DFT results

[r²SCAN + spin-orbit coupling + Boltzmann transport with a constant relaxation time] Zr6CoAs2 (P-62m), r2SCAN structure (remark: the same calculation in r2SCAN missed its lab check on Hall coefficients for a constant mean free path; so anisotropic that a polycrystal's value can lie far from the mean): ordinary weak-field Hall coefficient at 295 K (negative if electron-like) (field along a) = -1.53 ×10⁻¹⁰ m³/C, ordinary weak-field Hall coefficient at 295 K (negative if electron-like) (field along c) = 4.69 ×10⁻¹⁰ m³/C, ordinary weak-field Hall coefficient at 295 K (negative if electron-like) (averaged over directions) = 0.542 ×10⁻¹⁰ m³/C
[LAK + Boltzmann transport with a constant mean free path] Hg7K2 (P-3m1, no. 164), at the r2SCAN equilibrium geometry (remark: the same calculation in r2SCAN missed its lab check): ordinary weak-field Hall coefficient at 295 K (negative if electron-like) (field along a) = -3.69 ×10⁻¹⁰ m³/C, ordinary weak-field Hall coefficient at 295 K (negative if electron-like) (field along c) = 4.03 ×10⁻¹⁰ m³/C, ordinary weak-field Hall coefficient at 295 K (negative if electron-like) (averaged over directions) = -1.11 ×10⁻¹⁰ m³/C
[LAK + Boltzmann transport with a constant relaxation time] SnPtY (Pnma, no. 62), at the r2SCAN equilibrium geometry, lattice constants ordered b < a < c (remark: the same calculation in r2SCAN missed its lab check on Hall coefficients for a constant mean free path; a component's sign depends on the scattering that is assumed; so anisotropic that a polycrystal's value can lie far from the mean): ordinary weak-field Hall coefficient at 295 K (negative if electron-like) (field along a) = 8.59 ×10⁻¹⁰ m³/C, ordinary weak-field Hall coefficient at 295 K (negative if electron-like) (field along b) = 0.646 ×10⁻¹⁰ m³/C, ordinary weak-field Hall coefficient at 295 K (negative if electron-like) (field along c) = 5.05 ×10⁻¹⁰ m³/C, ordinary weak-field Hall coefficient at 295 K (negative if electron-like) (averaged over directions) = 4.76 ×10⁻¹⁰ m³/C
[LAK + Boltzmann transport with a constant mean free path] LaRu2Si2 (I4/mmm), r2SCAN structure (remark: the same calculation in r2SCAN missed its lab check; so anisotropic that a polycrystal's value can lie far from the mean): ordinary weak-field Hall coefficient at 295 K (negative if electron-like) (field along a) = 2.53 ×10⁻¹⁰ m³/C, ordinary weak-field Hall coefficient at 295 K (negative if electron-like) (field along c) = 2.44 ×10⁻¹⁰ m³/C, ordinary weak-field Hall coefficient at 295 K (negative if electron-like) (averaged over directions) = 2.50 ×10⁻¹⁰ m³/C
[LAK + Boltzmann transport with a constant mean free path] PdHf2Sb3 (P-4m2, no. 115), at the r2SCAN equilibrium geometry (remark: the same calculation in r2SCAN missed its lab check; so anisotropic that a polycrystal's value can lie far from the mean): ordinary weak-field Hall coefficient at 295 K (negative if electron-like) (field along a) = 8.92 ×10⁻¹⁰ m³/C, ordinary weak-field Hall coefficient at 295 K (negative if electron-like) (field along c) = -2.03 ×10⁻¹⁰ m³/C, ordinary weak-field Hall coefficient at 295 K (negative if electron-like) (averaged over directions) = 5.27 ×10⁻¹⁰ m³/C
[r²SCAN + spin-orbit coupling + Boltzmann transport with a constant relaxation time] La2B3Br (P-6m2, no. 187), at the r2SCAN equilibrium geometry (remark: the same calculation in r2SCAN missed its lab check on Hall coefficients for a constant mean free path; the mean Hall coefficient's sign depends on the scattering that is assumed): ordinary weak-field Hall coefficient at 295 K (negative if electron-like) (field along a) = 2.75 ×10⁻¹⁰ m³/C, ordinary weak-field Hall coefficient at 295 K (negative if electron-like) (field along c) = 29.4 ×10⁻¹⁰ m³/C, ordinary weak-field Hall coefficient at 295 K (negative if electron-like) (averaged over directions) = 11.6 ×10⁻¹⁰ m³/C
[PBEsol + Boltzmann transport with a constant relaxation time] Hf2S (dihafnium sulfide) (P63/mmc, no. 194), at the r2SCAN equilibrium geometry (remark: the same calculation in r2SCAN missed its lab check on Hall coefficients for a constant mean free path): ordinary weak-field Hall coefficient at 295 K (negative if electron-like) (field along a) = -14.4 ×10⁻¹⁰ m³/C, ordinary weak-field Hall coefficient at 295 K (negative if electron-like) (field along c) = 0.373 ×10⁻¹⁰ m³/C, ordinary weak-field Hall coefficient at 295 K (negative if electron-like) (averaged over directions) = -9.51 ×10⁻¹⁰ m³/C
[r²SCAN + spin-orbit coupling + Boltzmann transport with a constant mean free path] BiPd (Cmc21, no. 36), at the r2SCAN equilibrium geometry, lattice constants ordered b < a < c (remark: the same calculation in r2SCAN missed its lab check): ordinary weak-field Hall coefficient at 295 K (negative if electron-like) (field along a) = 1.33 ×10⁻¹⁰ m³/C, ordinary weak-field Hall coefficient at 295 K (negative if electron-like) (field along b) = 1.45 ×10⁻¹⁰ m³/C, ordinary weak-field Hall coefficient at 295 K (negative if electron-like) (field along c) = 2.65 ×10⁻¹⁰ m³/C, ordinary weak-field Hall coefficient at 295 K (negative if electron-like) (averaged over directions) = 1.81 ×10⁻¹⁰ m³/C
[LAK + Boltzmann transport with a constant relaxation time] LiLaSn2 (Cmcm), r2SCAN structure, axes c < a < b (remark: the same calculation in r2SCAN missed its lab check on Hall coefficients for a constant mean free path; so anisotropic that a polycrystal's value can lie far from the mean): ordinary weak-field Hall coefficient at 295 K (negative if electron-like) (field along a) = -20.9 ×10⁻¹⁰ m³/C, ordinary weak-field Hall coefficient at 295 K (negative if electron-like) (field along b) = 3.23 ×10⁻¹⁰ m³/C, ordinary weak-field Hall coefficient at 295 K (negative if electron-like) (field along c) = -17.1 ×10⁻¹⁰ m³/C, ordinary weak-field Hall coefficient at 295 K (negative if electron-like) (averaged over directions) = -11.6 ×10⁻¹⁰ m³/C
[RPBE + Boltzmann transport with electron-phonon scattering] CsCl-type LuHg (Pm-3m) (remark: the same calculation in r2SCAN missed its lab check on Hall coefficients for a constant mean free path): ordinary weak-field Hall coefficient at 295 K (negative if electron-like) = 1.06 ×10⁻¹⁰ m³/C, phonon-limited Hall mobility at 295 K = 5.6 cm²/(V s)
[r²SCAN + spin-orbit coupling + Boltzmann transport with a constant mean free path] Cu2TlS2 (I4/mmm, no. 139), at the r2SCAN equilibrium geometry (remark: the same calculation in r2SCAN missed its lab check; so anisotropic that a polycrystal's value can lie far from the mean): ordinary weak-field Hall coefficient at 295 K (negative if electron-like) (field along a) = 3.78 ×10⁻¹⁰ m³/C, ordinary weak-field Hall coefficient at 295 K (negative if electron-like) (field along c) = 4.34 ×10⁻¹⁰ m³/C, ordinary weak-field Hall coefficient at 295 K (negative if electron-like) (averaged over directions) = 3.96 ×10⁻¹⁰ m³/C
[r²SCAN + Boltzmann transport with a constant relaxation time] Ga9Pd2Lu3 (Immm, no. 71), r2SCAN-optimized geometry with lattice parameters a < b < c (remark: this method missed its lab check on Hall coefficients for a constant mean free path; a component's sign depends on the scattering that is assumed): ordinary weak-field Hall coefficient at 295 K (negative if electron-like) (field along a) = 6.03 ×10⁻¹⁰ m³/C, ordinary weak-field Hall coefficient at 295 K (negative if electron-like) (field along b) = 4.58 ×10⁻¹⁰ m³/C, ordinary weak-field Hall coefficient at 295 K (negative if electron-like) (field along c) = 5.10 ×10⁻¹⁰ m³/C, ordinary weak-field Hall coefficient at 295 K (negative if electron-like) (averaged over directions) = 5.24 ×10⁻¹⁰ m³/C
[HSE06 + Boltzmann transport with a constant relaxation time] Co3HfB2 (P6/mmm, no. 191), at the r2SCAN equilibrium geometry (remark: the same calculation in r2SCAN missed its lab check on Hall coefficients for a constant mean free path; the lattice has imaginary phonons at 295 K in one or more functionals; so anisotropic that a polycrystal's value can lie far from the mean): ordinary weak-field Hall coefficient at 295 K (negative if electron-like) (field along a) = 0.238 ×10⁻¹⁰ m³/C, ordinary weak-field Hall coefficient at 295 K (negative if electron-like) (field along c) = 0.984 ×10⁻¹⁰ m³/C, ordinary weak-field Hall coefficient at 295 K (negative if electron-like) (averaged over directions) = 0.487 ×10⁻¹⁰ m³/C
[LAK + Boltzmann transport with a constant relaxation time] LiCo6Ge6 (P6/mmm), r2SCAN structure (remark: the same calculation in r2SCAN missed its lab check on Hall coefficients for a constant mean free path; the mean Hall coefficient's sign depends on the scattering that is assumed; so anisotropic that a polycrystal's value can lie far from the mean): ordinary weak-field Hall coefficient at 295 K (negative if electron-like) (field along a) = -1.04 ×10⁻¹⁰ m³/C, ordinary weak-field Hall coefficient at 295 K (negative if electron-like) (field along c) = -10.5 ×10⁻¹⁰ m³/C, ordinary weak-field Hall coefficient at 295 K (negative if electron-like) (averaged over directions) = -4.20 ×10⁻¹⁰ m³/C
[HSE06 + Boltzmann transport with a constant mean free path] Ga12PtY4 (Im-3m, no. 229), at the r2SCAN equilibrium geometry (remark: the same calculation in r2SCAN missed its lab check): ordinary weak-field Hall coefficient at 295 K (negative if electron-like) = 2.88 ×10⁻¹⁰ m³/C
[LAK + Boltzmann transport with a constant mean free path] MnP-type zirconium monotelluride (Pnma, no. 62), relaxed using the r2SCAN functional, b the shortest axis and a the longest (remark: the same calculation in r2SCAN missed its lab check): ordinary weak-field Hall coefficient at 295 K (negative if electron-like) (field along a) = -17.7 ×10⁻¹⁰ m³/C, ordinary weak-field Hall coefficient at 295 K (negative if electron-like) (field along b) = 10.5 ×10⁻¹⁰ m³/C, ordinary weak-field Hall coefficient at 295 K (negative if electron-like) (field along c) = -27.6 ×10⁻¹⁰ m³/C, ordinary weak-field Hall coefficient at 295 K (negative if electron-like) (averaged over directions) = -11.6 ×10⁻¹⁰ m³/C
[HSE06 + Boltzmann transport with a constant mean free path] NiTiGe (Pnma, no. 62), at the r2SCAN equilibrium geometry, lattice constants ordered b < a < c (remark: the same calculation in r2SCAN missed its lab check; its Fermi surface is small, so slight doping could change this greatly; so anisotropic that a polycrystal's value can lie far from the mean): ordinary weak-field Hall coefficient at 295 K (negative if electron-like) (field along a) = -243 ×10⁻¹⁰ m³/C, ordinary weak-field Hall coefficient at 295 K (negative if electron-like) (field along b) = 75.0 ×10⁻¹⁰ m³/C, ordinary weak-field Hall coefficient at 295 K (negative if electron-like) (field along c) = 87.3 ×10⁻¹⁰ m³/C, ordinary weak-field Hall coefficient at 295 K (negative if electron-like) (averaged over directions) = -27.0 ×10⁻¹⁰ m³/C
[LAK + Boltzmann transport with a constant relaxation time] RuSb (Pnma), r2SCAN structure, axes b < a < c (remark: the same calculation in r2SCAN missed its lab check on Hall coefficients for a constant mean free path; a component's sign depends on the scattering that is assumed): ordinary weak-field Hall coefficient at 295 K (negative if electron-like) (field along a) = 2.15 ×10⁻¹⁰ m³/C, ordinary weak-field Hall coefficient at 295 K (negative if electron-like) (field along b) = -3.27 ×10⁻¹⁰ m³/C, ordinary weak-field Hall coefficient at 295 K (negative if electron-like) (field along c) = 0.916 ×10⁻¹⁰ m³/C, ordinary weak-field Hall coefficient at 295 K (negative if electron-like) (averaged over directions) = -0.068 ×10⁻¹⁰ m³/C
[LAK + Boltzmann transport with a constant relaxation time] SrAlSi (P-6m2), r2SCAN structure (remark: the same calculation in r2SCAN missed its lab check on Hall coefficients for a constant mean free path; the mean Hall coefficient's sign depends on the scattering that is assumed): ordinary weak-field Hall coefficient at 295 K (negative if electron-like) (field along a) = 1.74 ×10⁻¹⁰ m³/C, ordinary weak-field Hall coefficient at 295 K (negative if electron-like) (field along c) = -0.126 ×10⁻¹⁰ m³/C, ordinary weak-field Hall coefficient at 295 K (negative if electron-like) (averaged over directions) = 1.12 ×10⁻¹⁰ m³/C
[LAK + Boltzmann transport with a constant relaxation time] Sc4BCl6 (Pbam, no. 55), crystal structure from r2SCAN, cell edges c, a, b in order of increasing length (remark: the same calculation in r2SCAN missed its lab check on Hall coefficients for a constant mean free path; so anisotropic that a polycrystal's value can lie far from the mean): ordinary weak-field Hall coefficient at 295 K (negative if electron-like) (field along a) = -13.8 ×10⁻¹⁰ m³/C, ordinary weak-field Hall coefficient at 295 K (negative if electron-like) (field along b) = -13.9 ×10⁻¹⁰ m³/C, ordinary weak-field Hall coefficient at 295 K (negative if electron-like) (field along c) = -123 ×10⁻¹⁰ m³/C, ordinary weak-field Hall coefficient at 295 K (negative if electron-like) (averaged over directions) = -50.2 ×10⁻¹⁰ m³/C
[r²SCAN + spin-orbit coupling + Boltzmann transport with a constant relaxation time] Ta3B2 (P4/mbm, no. 127), at the r2SCAN equilibrium geometry (remark: the same calculation in r2SCAN missed its lab check on Hall coefficients for a constant mean free path): ordinary weak-field Hall coefficient at 295 K (negative if electron-like) (field along a) = 1.39 ×10⁻¹⁰ m³/C, ordinary weak-field Hall coefficient at 295 K (negative if electron-like) (field along c) = 2.94 ×10⁻¹⁰ m³/C, ordinary weak-field Hall coefficient at 295 K (negative if electron-like) (averaged over directions) = 1.91 ×10⁻¹⁰ m³/C
[r²SCAN + spin-orbit coupling + Boltzmann transport with a constant relaxation time] Rh5B4 (P63/mmc, no. 194), at the r2SCAN equilibrium geometry (remark: the same calculation in r2SCAN missed its lab check on Hall coefficients for a constant mean free path; a component's sign depends on the scattering that is assumed): ordinary weak-field Hall coefficient at 295 K (negative if electron-like) (field along a) = 4.86 ×10⁻¹⁰ m³/C, ordinary weak-field Hall coefficient at 295 K (negative if electron-like) (field along c) = -0.065 ×10⁻¹⁰ m³/C, ordinary weak-field Hall coefficient at 295 K (negative if electron-like) (averaged over directions) = 3.22 ×10⁻¹⁰ m³/C
[LAK + Boltzmann transport with a constant relaxation time] PdMg3 (P63cm, no. 185), at the r2SCAN equilibrium geometry (remark: the same calculation in r2SCAN missed its lab check on Hall coefficients for a constant mean free path): ordinary weak-field Hall coefficient at 295 K (negative if electron-like) (field along a) = 2.29 ×10⁻¹⁰ m³/C, ordinary weak-field Hall coefficient at 295 K (negative if electron-like) (field along c) = -0.493 ×10⁻¹⁰ m³/C, ordinary weak-field Hall coefficient at 295 K (negative if electron-like) (averaged over directions) = 1.37 ×10⁻¹⁰ m³/C
[PBEsol + Boltzmann transport with a constant mean free path] cubic Laves phase Al2Lu (Fd-3m), r2SCAN structure (remark: the same calculation in r2SCAN missed its lab check): ordinary weak-field Hall coefficient at 295 K (negative if electron-like) = 2.59 ×10⁻¹⁰ m³/C
[HSE06 + Boltzmann transport with a constant mean free path] GaTi2N (P63/mmc, no. 194), at the r2SCAN equilibrium geometry (remark: the same calculation in r2SCAN missed its lab check): ordinary weak-field Hall coefficient at 295 K (negative if electron-like) (field along a) = -2.77 ×10⁻¹⁰ m³/C, ordinary weak-field Hall coefficient at 295 K (negative if electron-like) (field along c) = -4.24 ×10⁻¹⁰ m³/C, ordinary weak-field Hall coefficient at 295 K (negative if electron-like) (averaged over directions) = -3.26 ×10⁻¹⁰ m³/C
[LAK + Boltzmann transport with a constant relaxation time] InRhLi2 (F-43m, no. 216), at the r2SCAN equilibrium geometry (remark: the same calculation in r2SCAN missed its lab check on Hall coefficients for a constant mean free path; the mean Hall coefficient's sign depends on the scattering that is assumed): ordinary weak-field Hall coefficient at 295 K (negative if electron-like) = 0.326 ×10⁻¹⁰ m³/C
[r²SCAN + spin-orbit coupling + Boltzmann transport with a constant relaxation time] Hf2CuGe4 (Cmcm), r2SCAN structure, axes c < a < b (remark: the same calculation in r2SCAN missed its lab check on Hall coefficients for a constant mean free path; a component's sign depends on the scattering that is assumed; so anisotropic that a polycrystal's value can lie far from the mean): ordinary weak-field Hall coefficient at 295 K (negative if electron-like) (field along a) = 9.66 ×10⁻¹⁰ m³/C, ordinary weak-field Hall coefficient at 295 K (negative if electron-like) (field along b) = -1.14 ×10⁻¹⁰ m³/C, ordinary weak-field Hall coefficient at 295 K (negative if electron-like) (field along c) = 8.68 ×10⁻¹⁰ m³/C, ordinary weak-field Hall coefficient at 295 K (negative if electron-like) (averaged over directions) = 5.74 ×10⁻¹⁰ m³/C
[r²SCAN + Boltzmann transport with a constant relaxation time] AuCa (Cmcm, no. 63), after r2SCAN structural relaxation, unit cell with a < c < b (remark: this method missed its lab check on Hall coefficients for a constant mean free path; a component's sign depends on the scattering that is assumed): ordinary weak-field Hall coefficient at 295 K (negative if electron-like) (field along a) = -0.737 ×10⁻¹⁰ m³/C, ordinary weak-field Hall coefficient at 295 K (negative if electron-like) (field along b) = 0.283 ×10⁻¹⁰ m³/C, ordinary weak-field Hall coefficient at 295 K (negative if electron-like) (field along c) = 0.464 ×10⁻¹⁰ m³/C, ordinary weak-field Hall coefficient at 295 K (negative if electron-like) (averaged over directions) = 0.003 ×10⁻¹⁰ m³/C
[LAK + Boltzmann transport with a constant mean free path] Ni2AuSn4 (R-3m), r2SCAN structure (remark: the same calculation in r2SCAN missed its lab check; the mean Hall coefficient's sign depends on the scattering that is assumed; so anisotropic that a polycrystal's value can lie far from the mean): ordinary weak-field Hall coefficient at 295 K (negative if electron-like) (field along a) = -0.290 ×10⁻¹⁰ m³/C, ordinary weak-field Hall coefficient at 295 K (negative if electron-like) (field along c) = 1.41 ×10⁻¹⁰ m³/C, ordinary weak-field Hall coefficient at 295 K (negative if electron-like) (averaged over directions) = 0.277 ×10⁻¹⁰ m³/C
[r²SCAN + spin-orbit coupling + Boltzmann transport with a constant relaxation time] LuNi2 Laves phase (Fd-3m), r2SCAN structure (remark: the same calculation in r2SCAN missed its lab check on Hall coefficients for a constant mean free path): ordinary weak-field Hall coefficient at 295 K (negative if electron-like) = 2.94 ×10⁻¹⁰ m³/C
[r²SCAN + spin-orbit coupling + Boltzmann transport with a constant relaxation time] Ag3BO3 (silver orthoborate) (R32, no. 155), at the r2SCAN equilibrium geometry (remark: the same calculation in r2SCAN missed its lab check on Hall coefficients for a constant mean free path; the lattice has imaginary phonons at 295 K in one or more functionals; a component's sign depends on the scattering that is assumed): ordinary weak-field Hall coefficient at 295 K (negative if electron-like) (field along a) = -114 ×10⁻¹⁰ m³/C, ordinary weak-field Hall coefficient at 295 K (negative if electron-like) (field along c) = -149 ×10⁻¹⁰ m³/C, ordinary weak-field Hall coefficient at 295 K (negative if electron-like) (averaged over directions) = -126 ×10⁻¹⁰ m³/C
[r²SCAN + spin-orbit coupling + Boltzmann transport with a constant relaxation time] La3ZrSb5 (P63/mcm), r2SCAN structure (remark: the same calculation in r2SCAN missed its lab check on Hall coefficients for a constant mean free path; without dispersion, so weakly bound layers or chains may lie too far apart; may not be converged; so anisotropic that a polycrystal's value can lie far from the mean): ordinary weak-field Hall coefficient at 295 K (negative if electron-like) (field along a) = 7.85 ×10⁻¹⁰ m³/C, ordinary weak-field Hall coefficient at 295 K (negative if electron-like) (field along c) = 12.8 ×10⁻¹⁰ m³/C, ordinary weak-field Hall coefficient at 295 K (negative if electron-like) (averaged over directions) = 9.49 ×10⁻¹⁰ m³/C